We ran r²SCAN on Ag5Al3 in C2/m and found that its formation energy per atom is -0.03 eV/atom.